First-principles data

- cobalt monoboride (CoB) (space group No. 62): GGA-PBE (remark: doubtful: it includes the strain energy of another functional's geometry) ΔH_f -0.34 eV/atom
- Ge3S2Se (space group No. 139): GGA-PBE ΔH_f -0.20 eV/atom
- GaVCGe (space group No. 156): GGA-PBE (remark: doubtful: it includes the strain energy of another functional's geometry) ΔH_f 0.64 eV/atom
- BiFeO3 (space group R3m): revTPSS (remark: doubtful: it includes the strain energy of another functional's geometry) ΔH_f -1.16 eV/atom
- Sn2GeSiO8 (space group No. 1): r²SCAN ΔH_f -2.02 eV/atom
- WSbF (space group No. 187): PET-MAD-S 1.6 (machine-learned potential) (remark: doubtful: it includes the strain energy of another functional's geometry) ΔH_f -0.22 eV/atom
- Hg2Zn3S4Se (space group R3m): PET-OMAD-S (machine-learned potential) ΔH_f -0.52 eV/atom
- SnTa3CGe3 (space group Cm): SCAN (remark: doubtful: it includes the strain energy of another functional's geometry) ΔH_f 0.06 eV/atom
- TiW (space group Pm-3m): PET-OMat-S (machine-learned potential) ΔH_f 0.09 eV/atom
- In3B2N5 (space group No. 160): PET-OMAD-S (machine-learned potential) ΔH_f 0.11 eV/atom
- Mg2BiTaN4 (space group No. 119): PET-OMat-S (machine-learned potential) ΔH_f -0.43 eV/atom
- In2GeSiO7 (space group No. 8): MACE-MPA-0 (machine-learned potential) ΔH_f -2.10 eV/atom